r²SCAN predicts that V₄SbSe₈ in I4̄m2, no. 119 has a nearest neighbours (V–Se) of 2.42 Å and a nearest neighbours (Sb–Se) of 2.64 Å.
r²SCAN gives Hf3Zr2Pt3 in P63/mcm a nearest neighbours (Zr–Zr) of 2.66 Å and a nearest neighbours (Hf–Pt) of 2.82 Å.
r2SCAN+rVV10 gives Cu2MoS4 in P-42m a nearest neighbours (Mo–S) of 2.23 Å and a nearest neighbours (Cu–S) of 2.29 Å.
r²SCAN gives TaW₂Fe₉ in R3̄m, no. 166 a nearest neighbours (Fe–Fe) of 2.36 Å, a nearest neighbours (Ta–Fe) of 2.75 Å and a nearest neighbours (W–Fe) of 2.75 Å.
r²SCAN gives Ba₂Pd₆BiP in Pmmn, no. 59 a nearest neighbours (Pd–P) of 2.27 Å, a nearest neighbours (Pd–Bi) of 2.74 Å and a nearest neighbours (Ba–Pd) of 3.26 Å.
r²SCAN gives Rh₃Cu in I4/mmm, no. 139 a nearest neighbours (Rh–Cu) of 2.65 Å and a nearest neighbours (Rh–Rh) of 2.65 Å.
r²SCAN predicts that Tl₂CaPbO₆ in R3, no. 146 has a nearest neighbours (Pb–O) of 2.17 Å, a nearest neighbours (Tl–O) of 2.19 Å and a nearest neighbours (Ca–O) of 2.29 Å.
r²SCAN gives Mg₄Pd₇Ga₆ in Im3̄m, no. 229 a nearest neighbours (Pd–Ga) of 2.54 Å and a nearest neighbours (Mg–Pd) of 2.89 Å.
r²SCAN gives La₂CuSbS₅ in Cmc2₁, no. 36 a nearest neighbours (Cu–S) of 2.28 Å, a nearest neighbours (Sb–S) of 2.58 Å and a nearest neighbours (La–S) of 2.92 Å.
r²SCAN gives YPd₅Sn in P4/mmm, no. 123 a nearest neighbours (Pd–Sn) of 2.65 Å and a nearest neighbours (Y–Pd) of 2.90 Å.
r2SCAN+rVV10 gives OsBrCl₆ in C2/c, no. 15 a nearest neighbours (Os–Cl) of 2.27 Å and a nearest neighbours (Br–Cl) of 2.40 Å.
r2SCAN+rVV10 predicts that RbAgSrCl₄ in P2₁/m, no. 11 has a nearest neighbours (Ag–Cl) of 2.46 Å, a nearest neighbours (Sr–Cl) of 2.90 Å and a nearest neighbours (Rb–Cl) of 3.12 Å.
r²SCAN gives YIrSn in P6̄2m, no. 189 a nearest neighbours (Ir–Sn) of 2.76 Å and a nearest neighbours (Y–Ir) of 3.00 Å.
r²SCAN predicts that Ca₆Ag₃Si₅ in Cm, no. 8 has a nearest neighbours (Si–Si) of 2.42 Å, a nearest neighbours (Ag–Si) of 2.56 Å, a nearest neighbours (Ca–Ag) of 3.05 Å and a nearest neighbours (Ca–Si) of 3.06 Å.
r²SCAN predicts that Y₃IrPtAgIn₃ in P6̄, no. 174 has a nearest neighbours (Ag–In) of 2.81 Å, a nearest neighbours (Ir–In) of 2.87 Å, a nearest neighbours (Pt–In) of 2.87 Å and a nearest neighbours (Y–Ir) of 2.97 Å.
r²SCAN gives Au2In2Bi in Cmc21 a nearest neighbours (Au–In) of 2.82 Å and a nearest neighbours (Au–Bi) of 2.87 Å.